First-principles data

compound & case & functional & remark & lg(k_des/s⁻¹) at T = 200 °C & lg(k_des/s⁻¹) at T = 300 °C & lg(k_des/s⁻¹) at T = 400 °C \\
\hline
MoCl3 adsorbed on Mo/Si-terminated tetragonal MoSi2(110) & - & detailed balance with unit sticking on r2SCAN+rVV10//rev-vdW-DF2 & the same calculation in rev-vdW-DF2 missed its lab check on binding energies & -32.2 & -23.5 & -17.4 \\
SiHCl₃ adsorbate on the Si termination of HfSi(210) (axis convention b < c < a) & - & detailed balance with unit sticking on r2SCAN+rVV10//rev-vdW-DF2 & the same calculation in rev-vdW-DF2 missed its lab check on binding energies; some starts fell apart, so it may be short-lived & -1.2 & 1.8 & 4.0 \\
HCOOH adsorbed on Ru(10-11) & - & detailed balance with unit sticking on optB88-vdW//rev-vdW-DF2 & the same calculation in rev-vdW-DF2 missed its lab check on binding energies & 7.0 & 8.9 & 10.2 \\
MoOI adsorbed on Si-terminated Mo3Si(110) & - & detailed balance with unit sticking on r2SCAN+rVV10//rev-vdW-DF2 & the same calculation in rev-vdW-DF2 missed its lab check on binding energies & -37.6 & -27.8 & -20.9 \\
cyclo-C(CHCH₂)CHCHCHCHCH adsorbed on Mo(110) & - & detailed balance with unit sticking on rev-vdW-DF2 & this method missed its lab check on binding energies & -23.9 & -16.3 & -10.9 \\
C6H6 adsorbed on Si-terminated TiSi(210) (axes b < c < a) & - & detailed balance with unit sticking on r2SCAN+rVV10//rev-vdW-DF2 & the same calculation in rev-vdW-DF2 missed its lab check on binding energies & 8.6 & 9.7 & 10.4 \\
SiH4 adsorbed on W(110) & - & detailed balance with unit sticking on rev-vdW-DF2 & this method missed its lab check on binding energies & -12.5 & -7.5 & -4.1 \\
Hdmap adsorbed on Al-terminated θ-CuAl2(001) & Hdmap: 1-dimethylamino-2-propanol & detailed balance with unit sticking on r2SCAN+rVV10//rev-vdW-DF2 & the same calculation in rev-vdW-DF2 missed its lab check on binding energies & 4.5 & 6.9 & 8.6 \\
RuO2 adsorbed on Ru/Si-terminated CsCl-type RuSi(110) & - & detailed balance with unit sticking on r2SCAN+rVV10//rev-vdW-DF2 & the same calculation in rev-vdW-DF2 missed its lab check on binding energies; the surface itself rearranges & -36.8 & -27.2 & -20.5 \\
adsorbed HCN on Si-terminated tetragonal WSi₂(112) & - & detailed balance with unit sticking on r2SCAN+rVV10//rev-vdW-DF2 & the same calculation in rev-vdW-DF2 missed its lab check on binding energies; the surface itself rearranges & -0.8 & 2.4 & 4.6 \\
adsorbed Al(CH₃)₃ on Al-terminated RuAl(100) & - & detailed balance with unit sticking on optB88-vdW//rev-vdW-DF2 & the same calculation in rev-vdW-DF2 missed its lab check on binding energies & 3.9 & 6.5 & 8.3 \\
adsorbed SiH₃I on Si-terminated TaSi₂(101̄2) & - & detailed balance with unit sticking on rev-vdW-DF2 & this method missed its lab check on binding energies & 11.5 & 12.1 & 12.5 \\
cyclo[C(CH2CH3)(SiH3)CHCHCHCH] adsorbed on Ni/Si-terminated NiSi(010) (axes b < a < c) & - & detailed balance with unit sticking on optB88-vdW//rev-vdW-DF2 & the same calculation in rev-vdW-DF2 missed its lab check on binding energies & -6.1 & -1.5 & 1.7 \\
AlI₃ on the Al/Co-terminated (110) surface of CoAl & - & detailed balance with unit sticking on r2SCAN+rVV10//rev-vdW-DF2 & the same calculation in rev-vdW-DF2 missed its lab check on binding energies; an adsorbate has partly split; the slab's lower magnetic state isn't used & -23.2 & -16.2 & -11.2 \\
HfCl₄ on the Hf/N-terminated (100) surface of HfN & - & detailed balance with unit sticking on optB88-vdW//rev-vdW-DF2 & the same calculation in rev-vdW-DF2 missed its lab check on binding energies; the program warned about an electronic state & -29.2 & -21.0 & -15.3 \\
RhCl(CO)₂ on the Al/Rh-terminated (110) surface of RhAl & - & detailed balance with unit sticking on RPBE//rev-vdW-DF2 & the same calculation in rev-vdW-DF2 missed its lab check on binding energies; some starts fell apart, so it may be short-lived & -1.0 & 2.3 & 4.6 \\
adsorbed SiH₃Cl on Si-terminated CoSi₂(111) & - & detailed balance with unit sticking on optB88-vdW//rev-vdW-DF2 & the same calculation in rev-vdW-DF2 missed its lab check on binding energies & 11.7 & 12.1 & 12.4 \\
SiCl₃F on the Co/Si-terminated (100) surface of CoSi & - & detailed balance with unit sticking on optB88-vdW//rev-vdW-DF2 & the same calculation in rev-vdW-DF2 missed its lab check on binding energies & 9.9 & 10.9 & 11.7 \\
TaCl4 adsorbed on Al-terminated Al3Ta(110) & - & detailed balance with unit sticking on r2SCAN+rVV10//rev-vdW-DF2 & the same calculation in rev-vdW-DF2 missed its lab check on binding energies; the program warned about an electronic state & -17.1 & -11.0 & -6.7 \\
CH₃CH₂OH/Ni(111) adsorption system & - & detailed balance with unit sticking on r2SCAN+rVV10//rev-vdW-DF2 & the same calculation in rev-vdW-DF2 missed its lab check on binding energies & 8.0 & 9.4 & 10.3 \\
Ir(C2H4)2Cp adsorbed on Ir(211) & - & detailed balance with unit sticking on optB88-vdW//rev-vdW-DF2 & the same calculation in rev-vdW-DF2 missed its lab check on binding energies; some starts fell apart, so it may be short-lived & -17.7 & -11.1 & -6.5 \\
Mo((CH3)3CN)2(N(CH3)2)2 adsorbed on Si-terminated Mo5Si3(110) & - & detailed balance with unit sticking on optB88-vdW//rev-vdW-DF2 & the same calculation in rev-vdW-DF2 missed its lab check on binding energies; some starts fell apart, so it may be short-lived & -2.0 & 2.3 & 5.3 \\
CH₃N(CH₃)CH₂C(CH₃)O on the Al/Ni-terminated (110) surface of NiAl & - & detailed balance with unit sticking on r2SCAN+rVV10//rev-vdW-DF2 & the same calculation in rev-vdW-DF2 missed its lab check on binding energies & 2.3 & 5.4 & 7.6 \\
ring-closed CH(SiH₃)CHCHCHCH adsorbed on the silicon-terminated (111) face of NiSi₂ & - & detailed balance with unit sticking on r2SCAN+rVV10//rev-vdW-DF2 & the same calculation in rev-vdW-DF2 missed its lab check on binding energies & 3.2 & 5.8 & 7.6 \\